We ran DFT-LDA on In3TeSeS in No. 8 (remark: doubtful: the gap is so narrow that the bands may be inverted) and found that its electron effective mass is 0.06 m_e.

When Sn2CdZnAs2P2 in No. 1 is calculated with r²SCAN, the electron effective mass is 0.05 m_e.

We ran WC on Al5AsP2Sb2 in P1 (remark: doubtful) and found that its electron effective mass is 0.32 m_e.

We ran DFT-LDA on Sn3MgO4 in No. 38 and found that its electron effective mass is 0.30 m_e.

When Al3PAs2 in I-4m2 is calculated with GGA-PBEsol (remark: doubtful), the electron effective mass is 0.32 m_e.

When Li4AgCuSb2 in R3m is calculated with GGA-PBEsol (remark: doubtful), the electron effective mass is 0.06 m_e.

When Bi3SbS3Te3 in No. 6 is calculated with GLLB-SC, the electron effective mass is 0.23 m_e.

We ran PBE+D4 on Li3PSeS3 in No. 8 (remark: doubtful) and found that its electron effective mass is 1.12 m_e.

We ran PBE+D3 on SnZn2GeN4 in No. 7 and found that its electron effective mass is 0.12 m_e.

When an isolated sheet of ZrSSe in No. 156 (2 layers) is calculated with PBE+D3(BJ), the electron effective mass is 0.42 m_e.

When Al2InP2As in No. 44 is calculated with GGA-PBEsol, the electron effective mass is 0.33 m_e.

We ran PBE+D3(BJ) on an isolated sheet of BiSbI6 in No. 146 (1 layer) and found that its electron effective mass is 0.37 m_e.